Computed values

Formula  Case  Method  Remark  Result
In-Ga-O in the amorphous phase (In:Ga at. ratio 1:2)  Ga atom (bonded to 4 O; 3.53 Å from the defect) at an O vacancy with one H 3.4 Å away (charge +1; as H on metal; the missing O was bonded to 1 In and 3 Ga; the metals nearest to the vacant site are Ga at 1.8 Å, Ga at 2.0 Å, Ga at 2.2 Å, In at 2.7 Å and Ga at 3.3 Å)  LAK on r2SCAN geometries  such values missed their lab check; a learned potential made the glass  NQCC C_Q for Ga-71 26.6 MHz
amorphous InGaZnO_x (In/Ga/Zn molar ratio 1/4/1)  Ga atom (bonded to 4 O; 3.30 Å from the defect) at interstitial H (charge +1; as a hydroxyl; nearest metals Ga at 2.4 Å, Zn at 2.5 Å, Ga at 3.1 Å, Ga at 3.2 Å and Ga at 3.3 Å)  r2SCAN meta-GGA  such values missed their lab check; a learned potential made the glass; includes a lasting rearrangement of the glass  NQCC C_Q for Ga-71 20.4 MHz; asymmetry ηQ of the quadrupole coupling tensor 0.83
amorphous In-Ga oxide (In:Ga = 1:5)  Ga atom (bonded to 5 O; 3.88 Å from the defect) (the higher in coupling of 2 such) at an O vacancy (charge 0; the missing O was bonded to 3 Ga; nearest metals Ga at 1.4 Å, Ga at 1.6 Å, Ga at 2.8 Å, Ga at 3.2 Å and Ga at 3.4 Å)  LAK on r2SCAN geometries  such values missed their lab check; a learned potential made the glass  NQCC C_Q for Ga-71 15.4 MHz
Ga-Zn-O in the amorphous phase (Ga:Zn at. ratio 1:1)  Ga atom (bonded to 5 O at 1.85 to 2.18 Å), quenched sample no. 5, free of defects  r2SCAN meta-GGA  such values missed their lab check; a learned potential made the glass  NQCC C_Q for Ga-71 -17.2 MHz; asymmetry ηQ of the quadrupole coupling tensor 0.46
Ga-Zn-O in the amorphous phase (Ga:Zn at. ratio 5:1)  Ga atom (bonded to 4 O; 3.79 Å from the defect) at interstitial H (charge +1; as a hydroxyl; nearest metals Ga at 2.4 Å, Ga at 2.5 Å, Ga at 2.9 Å, Ga at 3.1 Å and Zn at 3.3 Å)  r2SCAN meta-GGA  such values missed their lab check; a learned potential made the glass  NQCC C_Q for Ga-71 31.6 MHz; asymmetry ηQ of the quadrupole coupling tensor 0.58